Relaxed structures from a DFT study of Zn on Hf's site near the interface of amorphous HfO2 on amorphous In3GaZn2O8

They can include metastable forms and reference structures, such as a clean host or a free molecule. Learned potentials proposed many of the starting structures, and made any amorphous part.

A periodic cell (Ga10Hf39In30O160Zn21, charge +1, net moment 1 μB), relaxed in r2SCAN:
260
Lattice="11 0 0 0 11 0 0 0 26.6804" pbc="T T T"
O 5.23 3.435 0.038
In 1.608 9.371 0.205
O 4.345 5.941 0.333
O 2.738 0.335 0.399
O 4.217 0.212 0.518
Ga 0.86 4.036 0.686
O 3.387 8.386 0.67
O 10.473 5.332 0.861
In 9.536 2.02 1.097
O 0.422 7.77 1.067
Zn 4.809 1.957 1.159
O 7.013 5.438 1.397
O 7.388 9.802 1.39
Zn 6.872 7.501 1.465
O 8.845 7.43 1.567
In 9.58 9.455 1.779
O 1.949 5.055 1.901
O 0.504 2.684 1.969
In 4.68 9.552 1.981
O 0.635 10.216 1.966
Zn 5.773 4.149 2.055
In 3.616 6.582 2.109
In 8.843 5.344 2.339
Ga 0.714 6.426 2.335
Zn 7.196 0.438 2.374
In 1.725 0.995 2.355
O 6.411 2.267 2.371
O 9.21 0.463 2.517
O 3.473 2.184 2.604
O 9.04 3.277 2.808
O 5.327 7.693 2.763
O 3.038 10.395 3.136
O 4.637 5.05 3.35
O 2.056 7.305 3.296
Zn 3.03 3.902 3.351
O 5.701 10.721 3.495
O 10.498 5.915 3.625
In 1.431 9.18 3.753
Zn 4.194 0.853 3.945
Zn 7.563 2.527 3.948
O 10.183 9.117 3.914
In 10.94 3.534 4.02
O 0.62 1.343 4.302
O 7.899 5.667 4.274
In 9.86 0.168 4.552
In 5.746 6.565 4.629
In 9.192 7.401 4.687
O 1.819 4.043 4.801
O 7.226 8.128 4.821
O 7.891 0.72 4.915
In 6.571 9.953 5.325
O 3.439 1.4 5.567
O 7.005 3.129 5.698
O 9.754 3.698 5.68
O 3.813 6.932 5.654
O 1.785 9.27 5.797
Ga 8.051 4.681 5.893
In 1.485 1.163 6.274
In 2.581 5.312 6.264
O 4.688 9.751 6.327
O 6.284 5.544 6.369
O 10.608 0.049 6.526
Ga 3.324 8.478 6.532
O 9.854 7.93 6.571
Zn 5.457 3.612 6.897
Ga 4.21 0.437 6.96
In 7.585 1.445 6.965
Zn 0.266 9.167 7.009
O 7.427 10.365 7.199
O 5.532 1.592 7.435
O 3.795 4.269 7.532
O 8.77 5.311 7.506
O 0.974 5.556 7.501
In 10.553 3.993 7.697
O 2.677 0.297 7.934
O 0.817 2.266 7.954
Ga 9.117 7.051 7.97
O 9.048 2.331 8.085
Zn 6.33 6.077 8.188
O 2.84 8.091 8.275
In 10.271 0.584 8.58
O 6.31 4.089 8.812
O 7.509 7.569 8.764
O 0.464 9.769 8.873
Zn 1.458 6.737 8.999
In 6.999 9.682 9.095
O 10.396 7.03 9.305
Zn 5.401 1.318 9.45
Zn 2.107 1.934 9.382
In 2.607 9.786 9.541
In 4.297 4.464 9.587
O 4.944 10.384 9.599
O 7.269 1.21 9.703
O 9.027 10.032 9.739
In 8 3.372 9.76
O 10.039 4.241 9.819
O 3.964 2.442 9.899
O 5.266 6.428 9.851
O 2.638 5.662 10.257
Ga 10.49 8.804 10.273
O 10.417 1.199 10.535
O 1.331 8.042 10.713
O 2.31 0.448 10.767
Ga 9.8 5.911 10.797
In 7.009 7.072 11.016
In 3.767 7.202 11.129
O 1.651 2.958 11.214
O 8.003 5.264 11.174
O 6.625 9.096 11.166
In 8.503 0.568 11.251
O 9.161 7.666 11.355
In 10.6 3.033 11.598
O 3.533 9.156 11.636
Ga 5.137 10.128 11.574
Zn 0.75 0.385 11.849
O 8.49 2.691 11.775
In 3.564 1.914 11.948
O 4.066 4.079 12.091
In 2.036 4.793 12.119
O 10.803 9.697 12.097
O 5.44 0.883 12.24
O 10.878 5.247 12.192
O 5.406 6.773 12.568
In 1.368 8.372 12.799
Zn 8.071 4.221 12.904
O 8.054 10.686 13.03
In 9.14 8.8 13.124
O 10.849 1.516 13.17
O 2.603 6.604 13.204
Ga 5.008 5.099 13.257
O 2.654 1.003 13.616
O 5.224 9.847 13.7
O 6.418 4.089 13.795
O 10.735 7.521 13.891
O 1.259 3.946 13.98
Zn 5.885 8.042 14.033
O 7.738 7.697 14.089
Hf 6.391 0.396 14.219
O 9.221 4.606 14.41
Hf 0 5.606 14.384
Zn 3.412 10.368 14.381
Zn 9.825 0.722 14.682
Hf 1.22 2.048 14.698
O 2.261 8.777 14.711
O 4.35 5.287 15.004
O 5.227 1.92 15.092
Hf 3.185 6.978 15.334
O 8.136 0.367 15.386
O 0.549 10.974 15.396
Zn 8.307 6.698 15.57
O 10.454 2.421 15.672
O 4.919 7.988 15.725
Hf 5.853 3.88 15.761
O 1.52 5.933 15.836
O 5.899 10.752 16.208
O 2.503 2.357 16.254
O 7.523 2.766 16.337
O 10.024 5.94 16.27
Hf 9.27 3.855 16.412
O 7.001 5.411 16.389
O 3.193 10.673 16.368
Hf 1.383 9.732 16.659
Hf 4.389 1.208 16.839
O 7.668 7.913 17.068
Hf 7.864 0.882 17.293
O 2.567 7.801 17.312
O 10.864 8.257 17.328
Hf 5.872 8.941 17.278
O 4.706 3.409 17.37
O 0.185 4.097 17.588
O 9.587 10.649 17.639
Hf 0.658 6.372 17.656
Hf 2.049 3.275 17.943
O 8.661 4.605 18.215
O 6.006 1.284 18.301
O 9.265 2.029 18.266
Hf 9.114 8.777 18.307
Hf 7.109 5.986 18.36
O 5.334 7.291 18.406
O 7.316 10.044 18.498
O 1.401 10.599 18.5
O 3.419 1.844 18.703
O 2.242 5.168 18.719
O 4.66 9.777 18.765
O 0.912 2.075 19.097
Hf 3.543 8.037 19.192
Hf 10.534 0.493 19.265
Hf 5.253 2.971 19.433
Hf 10.087 3.632 19.411
O 6.098 4.736 19.431
O 10.699 5.837 19.502
O 8.384 7.152 19.48
O 1.49 7.668 19.729
O 10.16 9.376 19.919
Hf 2.637 0.535 20.088
Hf 6.266 10.965 20.131
O 6.822 2.225 20.526
Hf 1.563 5.74 20.635
O 9.9 1.914 20.701
O 8.75 4.429 20.745
O 3.716 6.633 20.656
O 2.976 9.559 20.743
O 4.59 1.023 20.765
O 0.764 0.083 20.995
O 0.556 3.974 20.984
O 8.016 10.824 21.022
O 4.311 3.674 21.142
Hf 9.33 6.293 21.137
Hf 0.754 9 21.199
O 5.864 9.557 21.644
O 2.367 1.858 21.677
O 0.146 6.907 21.89
Hf 0.395 2.12 22.016
Hf 7.511 3.394 21.976
O 8.027 7.551 22.055
Hf 4.419 5.46 22.207
O 6.438 5.093 22.42
O 2.324 5.582 22.514
Hf 7.991 9.519 22.48
Hf 4.048 9.067 22.616
Hf 4.175 2.17 22.671
O 10.143 9.302 22.701
O 2.017 8.515 22.812
O 4.324 0.086 23.007
O 8.912 5.344 23.092
O 4.886 7.3 23.193
O 6.227 2.267 23.265
O 8.895 2.613 23.285
O 0.344 0.742 23.611
O 4.086 4.013 23.702
O 0.487 3.256 23.755
Hf 7.265 6.558 23.759
Hf 1.359 6.832 23.803
O 8.497 10.817 24.111
O 7.179 8.592 24.249
O 3.169 1.617 24.487
Hf 9.775 4.157 24.524
Hf 10.449 10.146 24.518
Hf 7.605 1.681 24.72
O 3.84 9.238 24.694
O 10.983 5.812 24.921
O 5.756 5.844 25.018
O 2.861 6.336 25.016
Zn 4.282 0.1 25.078
Hf 1.242 1.839 25.131
O 0.526 8.373 25.126
O 6.168 0.337 25.367
O 8.409 6.282 25.473
O 8.09 3.492 25.56
Hf 3.87 4.482 25.649
Hf 4.514 7.505 25.572
O 0.569 0.098 26.005
Hf 7.373 9.834 25.976
O 10.666 2.916 26.166
O 2.207 3.495 26.201
O 9.359 9.15 26.164
Zn 6.918 4.852 26.252
Hf 10.077 7.1 26.304
O 8.424 0.876 26.457
O 5.989 8.418 26.619

A periodic cell (Ga10Hf39In30O160Zn21, charge +1, net moment 1 μB), relaxed in r2SCAN:
260
Lattice="11 0 0 0 11 0 0 0 26.6804" pbc="T T T"
O 5.948 8.318 0.064
In 1.617 9.335 0.199
O 4.359 5.827 0.35
O 5.265 0.027 0.551
Ga 0.88 4.032 0.675
O 3.376 8.333 0.662
In 9.616 1.796 0.895
O 10.533 5.367 0.881
Zn 4.994 1.911 1.015
O 0.341 7.812 1.099
O 6.979 5.314 1.442
Zn 6.892 7.387 1.527
O 7.479 9.594 1.509
O 8.834 7.305 1.592
In 9.629 9.365 1.772
O 0.574 2.634 1.914
O 1.961 5.047 1.902
In 4.777 9.511 1.918
O 0.658 10.224 1.926
Zn 7.13 0.423 2.101
In 1.845 0.972 2.054
In 3.631 6.542 2.108
In 8.877 5.222 2.316
Ga 0.702 6.42 2.331
O 9.162 0.407 2.424
O 3.569 2.169 2.409
Zn 5.898 4.113 2.448
O 6.402 2.273 2.476
O 9.117 3.17 2.747
O 5.335 7.645 2.796
O 3.103 10.416 2.954
Zn 3.014 3.817 3.262
O 2.058 7.319 3.259
O 4.588 5.034 3.462
O 5.786 10.708 3.48
O 10.497 5.889 3.626
In 1.506 9.229 3.693
Zn 4.261 0.868 3.812
Zn 7.708 2.391 3.938
O 10.225 9.082 3.88
In 10.979 3.399 3.959
O 0.67 1.27 4.234
O 7.881 5.607 4.239
In 9.917 0.126 4.479
In 5.743 6.572 4.67
In 9.226 7.354 4.654
O 1.847 3.964 4.759
O 7.989 0.687 4.943
O 7.263 8.072 4.891
In 6.623 9.941 5.275
O 3.483 1.356 5.46
O 9.8 3.652 5.637
O 7.049 3.087 5.679
O 3.816 6.921 5.663
O 1.828 9.31 5.745
Ga 8.108 4.628 5.84
In 1.524 1.135 6.21
In 2.606 5.263 6.197
O 4.724 9.728 6.287
O 6.285 5.479 6.375
O 10.633 0.044 6.496
O 9.907 7.91 6.535
Ga 3.34 8.485 6.511
Ga 4.248 0.428 6.875
Zn 5.511 3.6 6.864
In 7.626 1.413 6.97
Zn 0.296 9.177 6.965
O 7.407 10.348 7.188
O 5.548 1.603 7.399
O 8.808 5.31 7.438
O 3.841 4.247 7.493
O 1.032 5.516 7.482
In 10.579 3.971 7.669
O 2.731 0.304 7.883
O 0.855 2.249 7.91
Ga 9.152 7.048 7.934
O 9.078 2.329 8.078
Zn 6.381 6.056 8.191
O 2.841 8.103 8.249
In 10.322 0.586 8.558
O 7.543 7.551 8.743
O 6.332 4.084 8.801
O 0.494 9.767 8.845
Zn 1.482 6.735 8.973
In 7.018 9.666 9.087
Zn 2.136 1.938 9.347
O 10.423 7.023 9.279
Zn 5.405 1.31 9.416
In 2.639 9.801 9.515
In 4.316 4.471 9.573
O 4.965 10.383 9.595
O 7.278 1.211 9.682
O 9.049 10.033 9.717
In 8.019 3.362 9.753
O 10.05 4.245 9.794
O 5.285 6.431 9.844
O 3.984 2.45 9.884
O 2.655 5.666 10.24
Ga 10.516 8.806 10.251
O 10.429 1.204 10.52
O 2.316 0.459 10.74
O 1.346 8.041 10.701
Ga 9.813 5.912 10.78
In 7.021 7.071 11.025
In 3.776 7.206 11.127
In 8.516 0.565 11.237
O 1.663 2.97 11.198
O 8.016 5.263 11.168
O 6.649 9.102 11.163
O 9.177 7.669 11.332
In 10.612 3.035 11.59
O 3.551 9.167 11.618
Ga 5.156 10.137 11.576
Zn 0.764 0.398 11.846
O 8.499 2.692 11.766
In 3.566 1.926 11.937
O 4.074 4.093 12.084
In 2.042 4.801 12.116
O 10.815 9.705 12.077
O 5.442 0.897 12.238
O 10.883 5.244 12.181
O 5.416 6.789 12.568
In 1.371 8.376 12.791
Zn 8.069 4.215 12.904
O 8.069 10.71 13.037
In 9.143 8.812 13.103
O 10.855 1.529 13.17
O 2.611 6.617 13.192
Ga 5.005 5.117 13.259
O 2.646 1.024 13.609
O 5.227 9.87 13.71
O 6.413 4.103 13.801
O 10.731 7.524 13.87
O 1.262 3.959 13.986
Zn 5.881 8.061 14.047
O 7.738 7.723 14.085
Hf 6.379 0.433 14.234
O 9.218 4.608 14.41
Hf 10.991 5.613 14.38
Zn 3.405 10.391 14.384
Zn 9.809 0.744 14.684
Hf 1.212 2.059 14.715
O 2.258 8.792 14.703
O 4.338 5.319 15
O 5.205 1.946 15.114
Hf 3.171 7.009 15.35
O 8.112 0.43 15.396
O 0.532 10.991 15.404
Zn 8.293 6.743 15.583
O 10.444 2.446 15.681
O 4.908 8.017 15.737
Hf 5.836 3.914 15.769
O 1.501 5.97 15.841
O 5.887 10.802 16.233
O 2.472 2.359 16.299
O 10.004 5.968 16.26
O 7.498 2.812 16.369
Hf 9.258 3.884 16.427
O 6.968 5.463 16.389
O 3.178 10.701 16.362
Hf 1.373 9.762 16.685
Hf 4.367 1.234 16.875
O 7.643 7.952 17.089
Hf 7.83 0.921 17.318
O 2.54 7.846 17.339
Hf 5.834 8.986 17.302
O 4.67 3.443 17.366
O 10.831 8.292 17.351
O 0.152 4.133 17.604
Hf 0.62 6.398 17.66
O 9.554 10.704 17.651
Hf 2.023 3.3 17.979
O 8.639 4.67 18.218
O 5.974 1.333 18.349
O 9.223 2.079 18.3
Hf 9.09 8.836 18.338
Hf 7.105 6.062 18.354
O 5.306 7.377 18.447
O 7.281 10.084 18.518
O 1.39 10.643 18.509
O 2.183 5.206 18.726
O 4.584 9.875 18.749
O 3.427 1.888 18.786
O 0.874 2.119 19.104
Hf 3.497 8.107 19.247
Hf 10.515 0.543 19.279
Hf 5.239 3.079 19.425
Hf 10.06 3.682 19.444
O 6.049 4.836 19.413
O 10.662 5.884 19.529
O 8.353 7.222 19.519
O 1.449 7.739 19.789
O 10.132 9.463 19.934
Hf 2.623 0.542 20.133
Hf 6.169 10.959 20.151
O 6.717 2.31 20.582
Hf 1.51 5.791 20.647
O 3.653 6.604 20.607
O 9.874 1.949 20.74
O 8.697 4.494 20.738
O 2.953 9.589 20.814
O 0.741 0.127 21.014
O 4.514 0.865 21.042
O 0.522 3.999 21.017
O 4.24 3.71 21.112
O 7.859 10.865 21.128
Hf 9.269 6.366 21.179
Hf 0.683 9.053 21.284
O 5.762 9.359 21.435
O 2.336 1.913 21.665
O 0.088 6.976 21.928
Hf 7.49 3.463 21.996
Hf 0.387 2.124 22.061
Hf 4.369 5.501 22.165
O 7.966 7.587 22.153
O 6.383 5.146 22.418
O 2.277 5.666 22.529
Hf 7.7 9.573 22.589
Hf 4.128 2.238 22.695
Hf 4.117 9.155 22.711
O 10.005 9.371 22.726
O 2.005 8.601 22.875
O 8.864 5.313 23.088
O 4.739 7.348 23.197
O 6.15 2.402 23.302
O 8.802 2.595 23.338
O 5.771 10.632 23.379
O 3.981 4.068 23.648
O 0.472 0.625 23.669
O 0.42 3.203 23.791
Hf 7.27 6.523 23.825
Hf 1.36 6.909 23.822
O 8.371 10.855 24.236
O 3.161 1.458 24.29
O 7.087 8.504 24.402
Hf 10.31 10.179 24.543
Hf 9.749 4.166 24.562
Hf 7.457 1.738 24.696
O 5.899 0.102 24.778
O 3.854 9.299 24.754
O 10.942 5.886 24.891
O 5.716 5.836 25.005
O 2.818 6.375 25.071
Hf 1.195 1.738 25.228
O 0.488 8.498 25.2
O 8.405 6.15 25.518
Zn 4.001 0.124 25.575
O 8.092 3.447 25.607
Hf 3.864 4.438 25.624
Hf 4.485 7.499 25.574
O 10.772 0.475 26.133
Hf 7.202 9.826 26.077
O 10.649 3.049 26.182
O 2.218 3.437 26.179
O 9.183 9.084 26.17
O 5.288 3.2 26.314
Zn 6.784 4.715 26.299
Hf 10.017 7.09 26.317
O 2.312 0.391 26.622
O 7.819 0.882 26.616

A periodic cell (Ga10Hf39In30O160Zn21), relaxed in r2SCAN:
260
Lattice="11 0 0 0 11 0 0 0 26.6804" pbc="T T T"
O 5.933 8.31 0.054
In 1.611 9.333 0.201
O 4.339 5.829 0.345
O 5.242 0.012 0.527
Ga 0.864 4.025 0.673
O 3.371 8.333 0.662
In 9.594 1.79 0.893
O 10.527 5.357 0.873
Zn 5.028 1.886 1.021
O 0.356 7.795 1.083
O 6.965 5.295 1.439
Zn 6.882 7.381 1.513
O 7.474 9.62 1.489
O 8.837 7.295 1.565
In 9.596 9.368 1.775
O 0.565 2.627 1.906
O 1.955 5.037 1.899
In 4.791 9.513 1.919
O 0.644 10.212 1.92
In 1.835 0.965 2.045
In 3.626 6.541 2.112
Zn 7.158 0.396 2.229
In 8.866 5.229 2.304
Ga 0.698 6.413 2.322
O 9.193 0.42 2.441
O 3.563 2.161 2.403
O 6.394 2.267 2.487
Zn 5.89 4.103 2.465
O 9.114 3.177 2.737
O 5.326 7.642 2.797
O 3.091 10.41 2.942
Zn 3.005 3.809 3.257
O 2.05 7.309 3.261
O 4.573 5.033 3.464
O 5.759 10.691 3.524
O 10.498 5.879 3.621
In 1.501 9.221 3.685
Zn 4.244 0.867 3.808
Zn 7.718 2.413 3.937
O 10.223 9.075 3.881
In 10.965 3.409 3.954
O 0.669 1.28 4.237
O 7.881 5.61 4.227
In 9.923 0.127 4.476
In 5.74 6.575 4.669
In 9.224 7.346 4.651
O 1.839 3.947 4.761
O 7.987 0.679 4.931
O 7.267 8.078 4.878
In 6.618 9.932 5.299
O 3.474 1.342 5.465
O 9.781 3.655 5.634
O 7.033 3.089 5.662
O 3.804 6.91 5.669
O 1.822 9.293 5.744
Ga 8.072 4.641 5.844
In 1.516 1.161 6.208
In 2.588 5.253 6.2
O 4.723 9.708 6.325
O 6.297 5.503 6.365
O 10.636 0.047 6.496
O 9.891 7.913 6.537
Ga 3.329 8.471 6.516
Ga 4.238 0.416 6.878
In 7.613 1.425 6.94
Zn 5.481 3.593 6.864
Zn 0.287 9.177 6.956
O 7.431 10.352 7.196
O 5.546 1.574 7.403
O 8.797 5.306 7.448
O 3.803 4.233 7.497
O 1.002 5.526 7.469
In 10.561 3.976 7.658
O 2.717 0.31 7.889
O 0.838 2.255 7.915
Ga 9.138 7.046 7.934
O 9.057 2.323 8.079
Zn 6.364 6.06 8.176
O 2.831 8.099 8.261
In 10.303 0.583 8.552
O 6.317 4.084 8.804
O 7.532 7.555 8.751
O 0.479 9.765 8.844
Zn 1.464 6.728 8.96
In 7.009 9.677 9.088
Zn 2.131 1.937 9.34
O 10.409 7.024 9.283
Zn 5.393 1.311 9.406
In 4.295 4.471 9.548
In 2.623 9.804 9.51
O 4.949 10.38 9.605
O 7.261 1.207 9.708
In 8.002 3.356 9.75
O 9.04 10.032 9.728
O 10.035 4.243 9.797
O 5.268 6.435 9.834
O 3.974 2.451 9.89
O 2.64 5.663 10.241
Ga 10.505 8.803 10.25
O 10.419 1.204 10.516
O 2.306 0.458 10.742
O 1.337 8.043 10.705
Ga 9.798 5.91 10.779
In 7.006 7.073 11.008
In 3.759 7.213 11.107
In 8.511 0.564 11.244
O 1.651 2.97 11.201
O 8.001 5.265 11.171
O 6.639 9.104 11.169
O 9.164 7.667 11.336
In 10.6 3.037 11.582
O 3.539 9.165 11.633
Ga 5.143 10.138 11.574
Zn 0.751 0.398 11.84
O 8.491 2.694 11.771
In 3.554 1.927 11.936
O 4.056 4.088 12.097
In 2.031 4.803 12.116
O 10.801 9.706 12.08
O 5.427 0.895 12.25
O 10.871 5.247 12.182
O 5.397 6.79 12.56
In 1.361 8.379 12.79
Zn 8.057 4.219 12.903
O 8.062 10.71 13.045
In 9.129 8.809 13.101
O 10.843 1.529 13.167
O 2.588 6.614 13.203
Ga 4.991 5.12 13.257
O 2.634 1.024 13.609
O 5.217 9.868 13.715
O 6.402 4.111 13.804
O 10.72 7.528 13.872
O 1.249 3.959 13.988
Zn 5.865 8.056 14.04
O 7.724 7.724 14.088
Hf 6.365 0.433 14.234
O 9.208 4.611 14.409
Hf 10.982 5.617 14.379
Zn 3.394 10.391 14.38
Zn 9.795 0.742 14.679
Hf 1.198 2.059 14.711
O 2.245 8.795 14.703
O 4.325 5.321 14.999
O 5.194 1.949 15.115
Hf 3.157 7.01 15.348
O 8.098 0.44 15.398
O 0.516 10.989 15.401
Zn 8.282 6.744 15.584
O 10.431 2.444 15.678
O 4.895 8.016 15.735
Hf 5.822 3.918 15.77
O 1.489 5.97 15.844
O 5.872 10.803 16.23
O 2.459 2.361 16.294
O 9.993 5.971 16.258
O 7.485 2.82 16.368
Hf 9.25 3.885 16.425
O 6.948 5.471 16.388
O 3.165 10.704 16.356
Hf 1.361 9.762 16.683
Hf 4.354 1.236 16.874
O 7.63 7.955 17.086
Hf 7.816 0.927 17.319
O 2.527 7.851 17.337
O 10.818 8.296 17.348
Hf 5.819 8.987 17.299
O 4.652 3.447 17.364
O 0.142 4.136 17.599
O 9.539 10.709 17.648
Hf 0.609 6.403 17.665
Hf 2.015 3.306 17.975
O 8.628 4.677 18.21
O 5.961 1.336 18.344
O 9.213 2.087 18.291
Hf 9.076 8.841 18.336
Hf 7.093 6.066 18.354
O 5.294 7.382 18.448
O 7.267 10.087 18.514
O 1.378 10.648 18.502
O 2.172 5.211 18.723
O 4.57 9.879 18.739
O 3.414 1.889 18.78
O 0.865 2.123 19.094
Hf 10.506 0.547 19.273
Hf 3.482 8.112 19.251
Hf 5.226 3.079 19.429
Hf 10.05 3.688 19.441
O 6.034 4.837 19.402
O 10.649 5.887 19.522
O 8.341 7.227 19.516
O 1.435 7.742 19.783
O 10.119 9.47 19.926
Hf 2.61 0.548 20.132
Hf 6.157 10.959 20.151
O 6.713 2.321 20.572
Hf 1.497 5.796 20.649
O 3.639 6.607 20.605
O 9.867 1.951 20.728
O 8.681 4.498 20.724
O 2.944 9.597 20.808
O 0.728 0.129 21.007
O 4.504 0.879 21.03
O 0.509 4.003 21.009
O 4.226 3.717 21.108
O 7.845 10.864 21.124
Hf 9.254 6.367 21.183
Hf 0.661 9.058 21.292
O 5.745 9.36 21.425
O 2.32 1.917 21.66
O 0.076 6.973 21.92
Hf 7.478 3.474 21.995
Hf 0.369 2.124 22.066
O 7.953 7.588 22.149
Hf 4.355 5.505 22.172
O 6.368 5.154 22.413
O 2.261 5.668 22.527
Hf 7.679 9.57 22.591
Hf 4.115 2.243 22.699
Hf 4.102 9.157 22.713
O 10.01 9.365 22.715
O 1.995 8.601 22.864
O 8.85 5.313 23.074
O 4.725 7.351 23.19
O 6.137 2.404 23.283
O 8.803 2.596 23.314
O 5.762 10.63 23.37
O 3.967 4.07 23.648
O 0.459 0.627 23.66
O 0.41 3.209 23.785
Hf 7.258 6.529 23.836
Hf 1.346 6.912 23.83
O 8.369 10.853 24.207
O 3.146 1.457 24.281
O 7.079 8.505 24.4
Hf 10.297 10.175 24.544
Hf 9.735 4.174 24.56
Hf 7.458 1.728 24.674
O 3.837 9.3 24.748
O 5.893 0.109 24.766
O 10.927 5.89 24.886
O 5.7 5.837 25.002
O 2.802 6.375 25.066
Hf 1.176 1.734 25.229
O 0.485 8.501 25.192
O 8.399 6.145 25.508
Zn 3.987 0.124 25.576
O 8.062 3.462 25.562
Hf 3.848 4.436 25.63
Hf 4.472 7.503 25.58
O 10.751 0.471 26.118
Hf 7.186 9.845 26.109
O 10.623 3.043 26.174
O 2.196 3.437 26.168
O 9.175 9.085 26.155
O 5.261 3.2 26.323
Zn 6.759 4.703 26.302
Hf 10.002 7.098 26.326
O 2.285 0.396 26.613
O 7.819 0.906 26.573
